Simulation summary

Rb$_2$(SH)I (P2$_1$/m, No. 11) was studied in evGW0, where its computed energy gap equals 6.36 eV.

Within HSE06+D3, Y$_{12}$BiIn$_{11}$S$_{36}$ (Pm, No. 6) is found to have an atomic volume of 26.4 Å^3/atom.

α-calcium digermanide was studied in r2SCAN, where its atomic volume equals 23.4 Å^3/atom.

CaZn$_7$O$_8$ (Cm, No. 8) was studied in HSE06, where its ΔE$_f$ equals -1.68 eV/atom.

Sc3PdCu8 (P3m1) was studied in r2SCAN, where its shear elastic modulus equals 50 GPa and its elastic modulus equals 134 GPa.

the ordered MgIn$_{0.25}$Ga$_{1.75}$SnN$_4$(101) surface (I$\bar{4}$, No. 82) was studied in r2SCAN (remark: may be polar), where its surface energy equals 2.21 J/m².

the ScPt$_6$Sb(113) surface (P4/mmm, No. 123) was studied in r2SCAN+rVV10, where its surface energy equals 1.83 J/m².

the L12 Fe$_3$Ge(110) surface was studied in r2SCAN, where its electron work function equals 4.03 eV.

Cs2UF7 (P2_1/c) was studied in r2SCAN+rVV10, where its calculated density equals 5.23 g/cm^3, its energy relative to competing phases equals 82 meV atom⁻¹ and its cohesive energy equals 4.93 eV/atom.

Within r2SCAN, Mn$_5$Ga$_3$ (Cmmm, No. 65) is found to have an incompressibility of 78 GPa.

HgInGaS$_4$ (I$\bar{4}$, No. 82) was studied in HSE06, where its computed energy gap equals 2.38 eV. As measured, HgInGaS4 (phase not stated) has a band gap of 2.3 eV (hexagonal).

Within r2SCAN, Bi8TaSb7O32 (P-1) is found to have a ΔE$_f$ of -1.62 eV/atom.

Within r2SCAN+D4, the orthorhombic silicon diarsenide(010) surface (Pbam, No. 55) is found to have a surface energy of 0.15 J/m².

Within r2SCAN0, Ca$_{23}$Hf$_4$GeO$_{32}$ (Cm, No. 8) is found to have a ΔE$_f$ of -3.27 eV/atom.

Within HSE06, Sr$_3$Ta$_2$O$_7$ (I4/mmm, No. 139) is found to have a calculated density of 7.35 g/cm^3 and an energy relative to competing phases of 117 meV atom⁻¹.

Within r2SCAN, the Er$_2$CI$_2$(0001) surface (P$\bar{3}$m1, No. 164) is found to have a surface energy of 0.03 J/m².

Within r2SCAN, a neutral vacancy on the Ti sublattice in chi-phase Ti$_5$Re$_{24}$ is found to have a vacancy-induced change in total magnetic moment of 0.00 μ_B.

Ti2NbO5 (C2/m) was studied in r2SCAN, where its calculated density equals 4.92 g/cm^3, its energy relative to competing phases equals 77 meV atom⁻¹, its cohesive energy equals 6.75 eV/atom and its total DOS at the Fermi energy equals 0.11 per eV per atom.

Sc15In16SbO48 (R3) was studied in r2SCANh, where its ΔE$_f$ equals -2.74 eV/atom.

Within r2SCAN, Pt$_2$Ga$_3$ (P$\bar{3}$m1, No. 164) is found to have a ΔE$_f$ of -0.64 eV/atom.

SrZn2O3 (Immm) was studied in r2SCAN+rVV10, where its net magnetization equals 0.00 μB/atom.

The (021) surface of Zr5Ge4 (Pnma) was studied in r2SCAN, where its electron work function equals 3.85 eV.

Within r2SCAN, the Cr$_3$Pd$_{13}$(102) surface (I4/mmm, No. 139) (remark: on (102), with the saddle 0.79 eV below the gas) is found to have a H$_2$S dissociation barrier starting from the gas-phase molecule at the r2SCAN level of 0.00 eV.

Within HSE06, Ag3MgF6 (P21/c) (remark: the magnetic order is undecided) is found to have a net magnetization of 0.10 μB/atom.